Computed values

crystal, case, method, remark, result
adsorbate-free Si(111)-2×2 with adatoms, "reaction SiCl4(g) → SiCl3* + Cl* (dissociative adsorption; SiCl3 goes to the Si rest atom and Cl to the Si adatom) at an adatom and the nearest rest atom (bare Si and bare Si), 1.54 nm² supercell", transition-state theory on rev-vdW-DF2//r2SCAN+rVV10, r2SCAN+rVV10 missed its lab check on barriers; the saddle may be that of another motion; this method's largest rise lies between other states, log10 of the first-order rate constant in s⁻¹ for barrier crossing from the adsorbed state at 800 °C 10.7; log10 of the first-order rate constant in s⁻¹ for barrier crossing from the adsorbed state at 1000 °C 10.9
α-cristobalite SiO₂(101) with a single-silanol density of 4.9 × 10^14 cm⁻², "etch step (*O)SiF3 + HF(g) + NH3(g) → *OH + NH3(g) + SiF4(g) (HF breaking the last Si-O back bond, with NH3 as the proton's relay; once the site has reacted with 2 HF), 1.63 nm² surface cell", transition-state theory on HSE06-D3(BJ)//r2SCAN+rVV10, r2SCAN+rVV10 missed its lab check on barriers; a higher saddle may lie on the way; a lower path may exist; the products lie above the transition state, log10 of the first-order rate constant in s⁻¹ for reaction of the adsorbed reactant at 25 °C -2.0; log10 of the first-order rate constant in s⁻¹ for reaction of the adsorbed reactant at 250 °C 4.5; log10 of the first-order rate constant in s⁻¹ for reaction of the adsorbed reactant at 600 °C 8.0
"otherwise bare Si₀.₅Ge₀.₅(001)-2×1 surface, biaxially strained by −2.0% to match the in-plane lattice of Si", "reaction BH2* → BH* + H* (decomposition of an adsorbed fragment; the group's H moves to a surface Si atom that is three or more bonds from its site, and its B atom bonds to a surface Si atom that is two bonds from its site) at the two atoms of one dimer (Si-BH2 and Si-H), 2.36 nm² surface cell", transition-state theory on r2SCAN+rVV10, "this method missed its lab check on barriers; a state with two lone dangling bonds may have a lower, spin-polarized form; one random arrangement of the alloy; the surface rearranged as it relaxed", "log10 of the rate coefficient for crossing the barrier, in s⁻¹, at 400 °C -1.9; log10 of the rate coefficient for crossing the barrier, in s⁻¹, at 600 °C 1.7"
β-Si3N4(0001) with 6.0 Si-H and 6.0 NH per nm², "etch step (*N)2(*NH)SiH + HF(g) + H2O(g) → (*N)2SiHF···*NH2 + H2O(g) (HF adding across the Si-N back bond (to *NH), with H2O as the proton's relay), 1.50 nm² cell", transition-state theory on RPBE//r2SCAN+rVV10, r2SCAN+rVV10 missed its lab check on barriers; a lower path may exist, base-10 logarithm of the first-order rate constant in s⁻¹ for reaction of the adsorbed reactant at 25 °C -11.1
"Ge(100)-(2×1) with one SH and one H on each dimer, all SH on the same side of the dimer row", "etch step (*Ge)2(*GeH)Ge(SH) + H2O(g) + H2O(g) → (*Ge)(*GeH)Ge(OH)(SH) + *GeH + H2O(g) (H2O breaking the Ge-Ge back bond, with a second H2O as the proton's relay), starting bond lengths at the Ge site: S 2.26, Ge 2.45, Ge 2.46, Ge 2.50 Å, 1.28 nm² cell", transition-state theory on r2SCAN+rVV10, this method missed its lab check on barriers, log10 of the first-order rate constant in s⁻¹ for reaction of the adsorbed reactant at 25 °C -20.9; log10 of the first-order rate constant in s⁻¹ for reaction of the adsorbed reactant at 250 °C -7.1; log10 of the first-order rate constant in s⁻¹ for reaction of the adsorbed reactant at 600 °C 0.2
"fluorinated wurtzite ZnO(10-10), with 11.9 F per nm²", "ligand transfer F* + TiBr4 → Br* + TiFBr3, which hands Br to a top Zn atom (originally bonded to 4 F and 1 O), 1.34 nm² cell", transition-state theory on HSE06-D3(BJ)//r2SCAN+rVV10, "r2SCAN+rVV10 missed its lab check on barriers; a higher saddle may lie on the way; a ligand has nearly transferred in the adsorbed state; a lower path may exist; the barrier may be largely the molecule's release from another site; the surface is metastable, as it has a lower form", log10 of the first-order rate constant in s⁻¹ for reaction of the adsorbed reactant at 150 °C 3.8; log10 of the first-order rate constant in s⁻¹ for reaction of the adsorbed reactant at 250 °C 5.8; log10 of the first-order rate constant in s⁻¹ for reaction of the adsorbed reactant at 350 °C 7.1
"chlorinated α-Al2O3(0001), with 5.1 terminal Cl and 5.1 bridging OH per nm²", "reaction O-H* + AlCl3 → O-AlCl2* + HCl (first ligand exchange), 1.37 nm² cell", transition-state theory on HSE06-D3(BJ)//r2SCAN+rVV10, r2SCAN+rVV10 missed its lab check on barriers; a higher saddle may lie on the way, log10 of the first-order rate constant in s⁻¹ for barrier crossing from the adsorbed state at 300 °C -2.9; log10 of the first-order rate constant in s⁻¹ for barrier crossing from the adsorbed state at 400 °C -0.8